* two-atom system of uncharged N and V in free space, lowest-energy state found, classical scattering from the repulsive branch, V incident on N at rest, as a function of laboratory energy: scalar-relativistic r2SCAN (remark: not checked against measurements) nuclear stopping cross-section Sn(E) at E = 464 eV 298 eV Å², nuclear stopping cross-section Sn(E) at E = 1391 eV 536 eV Å², nuclear stopping cross-section Sn(E) at E = 4637 eV 833 eV Å², nuclear stopping cross-section Sn(E) at E = 13911 eV 1010 eV Å²
* two-atom system of uncharged Cd and W in free space, lowest-energy state found, classical scattering from the repulsive branch, W incident on Cd at rest, as a function of laboratory energy: scalar-relativistic r2SCAN (remark: not checked against measurements) nuclear stopping cross-section Sn(E) at E = 264 eV 668 eV Å², nuclear stopping cross-section Sn(E) at E = 791 eV 1290 eV Å², nuclear stopping cross-section Sn(E) at E = 2635 eV 2500 eV Å², nuclear stopping cross-section Sn(E) at E = 7906 eV 4250 eV Å²
* two-atom system of uncharged H and Sb in free space, lowest-energy state found, classical scattering from the repulsive branch, Sb incident on H at rest, as a function of laboratory energy: scalar-relativistic r2SCAN (remark: not checked against measurements) nuclear stopping cross-section Sn(E) at E = 12179 eV 235 eV Å², nuclear stopping cross-section Sn(E) at E = 36538 eV 328 eV Å², nuclear stopping cross-section Sn(E) at E = 121794 eV 404 eV Å², nuclear stopping cross-section Sn(E) at E = 365381 eV 389 eV Å²
* two-atom system of uncharged H and Ti in free space, lowest-energy state found, classical scattering from the repulsive branch, Ti incident on H at rest, as a function of laboratory energy: scalar-relativistic r2SCAN (remark: not checked against measurements) nuclear stopping cross-section Sn(E) at E = 4849 eV 157 eV Å², nuclear stopping cross-section Sn(E) at E = 14546 eV 209 eV Å², nuclear stopping cross-section Sn(E) at E = 48487 eV 216 eV Å², nuclear stopping cross-section Sn(E) at E = 145461 eV 174 eV Å²
* two-atom system of uncharged Si and Pd in free space, lowest-energy state found, classical scattering from the repulsive branch, Si incident on Pd at rest, as a function of laboratory energy: scalar-relativistic r2SCAN (remark: not checked against measurements) nuclear stopping cross-section Sn(E) at E = 126 eV 150 eV Å², nuclear stopping cross-section Sn(E) at E = 379 eV 284 eV Å², nuclear stopping cross-section Sn(E) at E = 1264 eV 479 eV Å², nuclear stopping cross-section Sn(E) at E = 3792 eV 692 eV Å²
* two-atom system of uncharged Sn and Sb in free space, lowest-energy state found, classical scattering from the repulsive branch, Sb incident on Sn at rest, as a function of laboratory energy: scalar-relativistic r2SCAN (remark: not checked against measurements) nuclear stopping cross-section Sn(E) at E = 203 eV 561 eV Å², nuclear stopping cross-section Sn(E) at E = 608 eV 1100 eV Å², nuclear stopping cross-section Sn(E) at E = 2026 eV 2100 eV Å², nuclear stopping cross-section Sn(E) at E = 6077 eV 3400 eV Å²
* two-atom system of uncharged Pd and Os in free space, lowest-energy state found, classical scattering from the repulsive branch, Pd incident on Os at rest, as a function of laboratory energy: scalar-relativistic r2SCAN (remark: not checked against measurements) nuclear stopping cross-section Sn(E) at E = 156 eV 357 eV Å², nuclear stopping cross-section Sn(E) at E = 468 eV 721 eV Å², nuclear stopping cross-section Sn(E) at E = 1559 eV 1440 eV Å², nuclear stopping cross-section Sn(E) at E = 4678 eV 2460 eV Å²
* an isolated pair of neutral F and Rh atoms, lowest electronic state found, classical scattering by the repulsive part of the potential, Rh striking F at rest, by laboratory energy: scalar-relativistic r2SCAN (remark: not checked against measurements) nuclear stopping cross-section Sn(E) at E = 642 eV 468 eV Å², nuclear stopping cross-section Sn(E) at E = 1925 eV 845 eV Å², nuclear stopping cross-section Sn(E) at E = 6417 eV 1470 eV Å², nuclear stopping cross-section Sn(E) at E = 19250 eV 2050 eV Å²
* an isolated pair of neutral Nb and Hf atoms, lowest electronic state found, classical scattering by the repulsive part of the potential, Hf striking Nb at rest, by laboratory energy: scalar-relativistic r2SCAN (remark: not checked against measurements) nuclear stopping cross-section Sn(E) at E = 292 eV 623 eV Å², nuclear stopping cross-section Sn(E) at E = 876 eV 1250 eV Å², nuclear stopping cross-section Sn(E) at E = 2921 eV 2440 eV Å², nuclear stopping cross-section Sn(E) at E = 8764 eV 4100 eV Å²
* two-atom system of uncharged S and Ti in free space, lowest-energy state found, classical scattering from the repulsive branch, Ti incident on S at rest, as a function of laboratory energy: scalar-relativistic r2SCAN (remark: not checked against measurements) nuclear stopping cross-section Sn(E) at E = 249 eV 381 eV Å², nuclear stopping cross-section Sn(E) at E = 748 eV 685 eV Å², nuclear stopping cross-section Sn(E) at E = 2493 eV 1060 eV Å², nuclear stopping cross-section Sn(E) at E = 7479 eV 1410 eV Å²
* two-atom system of uncharged Li and Y in free space, lowest-energy state found, classical scattering from the repulsive branch, Y incident on Li at rest, as a function of laboratory energy: scalar-relativistic r2SCAN (remark: not checked against measurements) nuclear stopping cross-section Sn(E) at E = 1381 eV 389 eV Å², nuclear stopping cross-section Sn(E) at E = 4143 eV 578 eV Å², nuclear stopping cross-section Sn(E) at E = 13811 eV 795 eV Å², nuclear stopping cross-section Sn(E) at E = 41432 eV 867 eV Å²
* two-atom system of uncharged B and Hg in free space, lowest-energy state found, classical scattering from the repulsive branch, B incident on Hg at rest, as a function of laboratory energy: scalar-relativistic r2SCAN (remark: not checked against measurements) nuclear stopping cross-section Sn(E) at E = 105 eV 28.0 eV Å², nuclear stopping cross-section Sn(E) at E = 316 eV 49.1 eV Å², nuclear stopping cross-section Sn(E) at E = 1054 eV 79.0 eV Å², nuclear stopping cross-section Sn(E) at E = 3162 eV 107 eV Å²
* two-atom system of uncharged F and Mg in free space, lowest-energy state found, classical scattering from the repulsive branch, F incident on Mg at rest, as a function of laboratory energy: scalar-relativistic r2SCAN (remark: not checked against measurements) nuclear stopping cross-section Sn(E) at E = 178 eV 184 eV Å², nuclear stopping cross-section Sn(E) at E = 534 eV 268 eV Å², nuclear stopping cross-section Sn(E) at E = 1782 eV 378 eV Å², nuclear stopping cross-section Sn(E) at E = 5345 eV 445 eV Å²
* two-atom system of uncharged Si and Hg in free space, lowest-energy state found, classical scattering from the repulsive branch, Si incident on Hg at rest, as a function of laboratory energy: scalar-relativistic r2SCAN (remark: not checked against measurements) nuclear stopping cross-section Sn(E) at E = 114 eV 101 eV Å², nuclear stopping cross-section Sn(E) at E = 342 eV 189 eV Å², nuclear stopping cross-section Sn(E) at E = 1140 eV 331 eV Å², nuclear stopping cross-section Sn(E) at E = 3420 eV 500 eV Å²
* an isolated pair of neutral Y and Cs atoms, lowest electronic state found, classical scattering by the repulsive part of the potential, Y striking Cs at rest, by laboratory energy: scalar-relativistic r2SCAN (remark: not checked against measurements) nuclear stopping cross-section Sn(E) at E = 167 eV 487 eV Å², nuclear stopping cross-section Sn(E) at E = 501 eV 880 eV Å², nuclear stopping cross-section Sn(E) at E = 1669 eV 1540 eV Å², nuclear stopping cross-section Sn(E) at E = 5007 eV 2460 eV Å²
* two-atom system of uncharged Sc and In in free space, lowest-energy state found, classical scattering from the repulsive branch, In incident on Sc at rest, as a function of laboratory energy: scalar-relativistic r2SCAN (remark: not checked against measurements) nuclear stopping cross-section Sn(E) at E = 355 eV 647 eV Å², nuclear stopping cross-section Sn(E) at E = 1066 eV 1150 eV Å², nuclear stopping cross-section Sn(E) at E = 3554 eV 2020 eV Å², nuclear stopping cross-section Sn(E) at E = 10662 eV 3080 eV Å²
* two-atom system of uncharged Cl and Pt in free space, lowest-energy state found, classical scattering from the repulsive branch, Pt incident on Cl at rest, as a function of laboratory energy: scalar-relativistic r2SCAN (remark: not checked against measurements) nuclear stopping cross-section Sn(E) at E = 650 eV 685 eV Å², nuclear stopping cross-section Sn(E) at E = 1951 eV 1320 eV Å², nuclear stopping cross-section Sn(E) at E = 6503 eV 2420 eV Å², nuclear stopping cross-section Sn(E) at E = 19509 eV 3740 eV Å²
* an isolated pair of neutral Na and W atoms, lowest electronic state found, classical scattering by the repulsive part of the potential, W striking Na at rest, by laboratory energy: scalar-relativistic r2SCAN (remark: not checked against measurements) nuclear stopping cross-section Sn(E) at E = 900 eV 646 eV Å², nuclear stopping cross-section Sn(E) at E = 2699 eV 1130 eV Å², nuclear stopping cross-section Sn(E) at E = 8997 eV 1940 eV Å², nuclear stopping cross-section Sn(E) at E = 26990 eV 2920 eV Å²
* two-atom system of uncharged H and Mo in free space, lowest-energy state found, classical scattering from the repulsive branch, Mo incident on H at rest, as a function of laboratory energy: scalar-relativistic r2SCAN (remark: not checked against measurements) nuclear stopping cross-section Sn(E) at E = 9619 eV 216 eV Å², nuclear stopping cross-section Sn(E) at E = 28857 eV 304 eV Å², nuclear stopping cross-section Sn(E) at E = 96188 eV 341 eV Å², nuclear stopping cross-section Sn(E) at E = 288565 eV 323 eV Å²
* two-atom system of uncharged Ar and Pb in free space, lowest-energy state found, classical scattering from the repulsive branch, Ar incident on Pb at rest, as a function of laboratory energy: scalar-relativistic r2SCAN (remark: not checked against measurements) nuclear stopping cross-section Sn(E) at E = 119 eV 159 eV Å², nuclear stopping cross-section Sn(E) at E = 358 eV 286 eV Å², nuclear stopping cross-section Sn(E) at E = 1193 eV 507 eV Å², nuclear stopping cross-section Sn(E) at E = 3578 eV 778 eV Å²
* two-atom system of uncharged Cr and Ta in free space, lowest-energy state found, classical scattering from the repulsive branch, Cr incident on Ta at rest, as a function of laboratory energy: scalar-relativistic r2SCAN (remark: not checked against measurements) nuclear stopping cross-section Sn(E) at E = 129 eV 169 eV Å², nuclear stopping cross-section Sn(E) at E = 386 eV 339 eV Å², nuclear stopping cross-section Sn(E) at E = 1287 eV 665 eV Å², nuclear stopping cross-section Sn(E) at E = 3862 eV 1090 eV Å²
* two-atom system of uncharged Be and Pb in free space, lowest-energy state found, classical scattering from the repulsive branch, Be incident on Pb at rest, as a function of laboratory energy: scalar-relativistic r2SCAN (remark: not checked against measurements) nuclear stopping cross-section Sn(E) at E = 104 eV 22.9 eV Å², nuclear stopping cross-section Sn(E) at E = 313 eV 38.3 eV Å², nuclear stopping cross-section Sn(E) at E = 1043 eV 58.2 eV Å², nuclear stopping cross-section Sn(E) at E = 3130 eV 76.0 eV Å²
* an isolated pair of neutral Li and Mg atoms, lowest electronic state found, classical scattering by the repulsive part of the potential, Li striking Mg at rest, by laboratory energy: scalar-relativistic r2SCAN (remark: not checked against measurements) nuclear stopping cross-section Sn(E) at E = 129 eV 58.0 eV Å², nuclear stopping cross-section Sn(E) at E = 386 eV 78.9 eV Å², nuclear stopping cross-section Sn(E) at E = 1286 eV 81.8 eV Å², nuclear stopping cross-section Sn(E) at E = 3857 eV 74.2 eV Å²
* two-atom system of uncharged H and He in free space, lowest-energy state found, classical scattering from the repulsive branch, H incident on He at rest, as a function of laboratory energy: scalar-relativistic r2SCAN (remark: not checked against measurements) nuclear stopping cross-section Sn(E) at E = 125 eV 4.80 eV Å², nuclear stopping cross-section Sn(E) at E = 376 eV 3.97 eV Å²
* two-atom system of uncharged S and Ba in free space, lowest-energy state found, classical scattering from the repulsive branch, S incident on Ba at rest, as a function of laboratory energy: scalar-relativistic r2SCAN (remark: not checked against measurements) nuclear stopping cross-section Sn(E) at E = 123 eV 180 eV Å², nuclear stopping cross-section Sn(E) at E = 370 eV 320 eV Å², nuclear stopping cross-section Sn(E) at E = 1233 eV 519 eV Å², nuclear stopping cross-section Sn(E) at E = 3700 eV 746 eV Å²
* two-atom system of uncharged Se and Pd in free space, lowest-energy state found, classical scattering from the repulsive branch, Se incident on Pd at rest, as a function of laboratory energy: scalar-relativistic r2SCAN (remark: not checked against measurements) nuclear stopping cross-section Sn(E) at E = 174 eV 378 eV Å², nuclear stopping cross-section Sn(E) at E = 523 eV 745 eV Å², nuclear stopping cross-section Sn(E) at E = 1742 eV 1370 eV Å², nuclear stopping cross-section Sn(E) at E = 5226 eV 2160 eV Å²
* Hg + Hg system (two neutral atoms in free space), lowest electronic state found, classical scattering by the repulsive part of the potential, Hg striking Hg at rest, by laboratory energy: scalar-relativistic r2SCAN (remark: not checked against measurements) nuclear stopping cross-section Sn(E) at E = 200 eV 629 eV Å², nuclear stopping cross-section Sn(E) at E = 600 eV 1240 eV Å², nuclear stopping cross-section Sn(E) at E = 2000 eV 2420 eV Å², nuclear stopping cross-section Sn(E) at E = 6000 eV 4190 eV Å²
* two-atom system of uncharged Tc and Sn in free space, lowest-energy state found, classical scattering from the repulsive branch, Tc incident on Sn at rest, as a function of laboratory energy: scalar-relativistic r2SCAN (remark: not checked against measurements) nuclear stopping cross-section Sn(E) at E = 182 eV 480 eV Å², nuclear stopping cross-section Sn(E) at E = 547 eV 912 eV Å², nuclear stopping cross-section Sn(E) at E = 1825 eV 1700 eV Å², nuclear stopping cross-section Sn(E) at E = 5474 eV 2790 eV Å²
* two-atom system of uncharged P and Re in free space, lowest-energy state found, classical scattering from the repulsive branch, P incident on Re at rest, as a function of laboratory energy: scalar-relativistic r2SCAN (remark: not checked against measurements) nuclear stopping cross-section Sn(E) at E = 117 eV 113 eV Å², nuclear stopping cross-section Sn(E) at E = 350 eV 212 eV Å², nuclear stopping cross-section Sn(E) at E = 1166 eV 372 eV Å², nuclear stopping cross-section Sn(E) at E = 3499 eV 571 eV Å²
* two-atom system of uncharged K and Cr in free space, lowest-energy state found, classical scattering from the repulsive branch, K incident on Cr at rest, as a function of laboratory energy: scalar-relativistic r2SCAN (remark: not checked against measurements) nuclear stopping cross-section Sn(E) at E = 175 eV 281 eV Å², nuclear stopping cross-section Sn(E) at E = 526 eV 483 eV Å², nuclear stopping cross-section Sn(E) at E = 1752 eV 823 eV Å², nuclear stopping cross-section Sn(E) at E = 5256 eV 1150 eV Å²
* two-atom system of uncharged Ni and Ba in free space, lowest-energy state found, classical scattering from the repulsive branch, Ba incident on Ni at rest, as a function of laboratory energy: scalar-relativistic r2SCAN (remark: not checked against measurements) nuclear stopping cross-section Sn(E) at E = 334 eV 583 eV Å², nuclear stopping cross-section Sn(E) at E = 1002 eV 1150 eV Å², nuclear stopping cross-section Sn(E) at E = 3340 eV 2190 eV Å², nuclear stopping cross-section Sn(E) at E = 10019 eV 3490 eV Å²
* two-atom system of uncharged B and Tl in free space, lowest-energy state found, classical scattering from the repulsive branch, Tl incident on B at rest, as a function of laboratory energy: scalar-relativistic r2SCAN (remark: not checked against measurements) nuclear stopping cross-section Sn(E) at E = 1991 eV 534 eV Å², nuclear stopping cross-section Sn(E) at E = 5972 eV 928 eV Å², nuclear stopping cross-section Sn(E) at E = 19907 eV 1500 eV Å², nuclear stopping cross-section Sn(E) at E = 59720 eV 2020 eV Å²